{"compound": "CN2Nb2Ti", "space_group": "Cm, #8", "method": "DFT (PBEsol)", "remark": "without LO-TO splitting", "top zone-centre optical mode [cm^-1]": 642}
{"compound": "AlP3SiSr", "space_group": "P2_1, #4", "method": "vdW-DF2", "remark": "doubtful", "electron effective mass m* [mₑ]": 0.67}